DFT results

3C-SiC, chlorine atom occupying a carbon lattice site, 1/27 substitution; HSE06 hybrid DFT; theoretical maximum gap around the Fermi energy 1.837 eV; theoretical HOMO-LUMO gap 0.000 eV [observed: undoped SiC (β (cubic, diamond-type), F-43m): band gap 2.2 eV]
Hf4ZrCo5 [P4/mmm], (110) surface, 8.8 Å film; r2SCAN meta-GGA; total magnetic moment per atom 0.3 μB/atom
intermetallic TaIrNi4 [F-43m]; SevenNet-l3i5 (machine-learned potential); formation energy from the elements -0.3 eV/atom
cesium manganese chloride Cs3MnCl5 [I4/mcm], neutral interstitial chlorine, 36-atom host supercell, chemical potentials taken from the elemental phases; DFT-LDA (remark: doubtful: it includes the strain energy of another functional's geometry); energy of formation -1.1 eV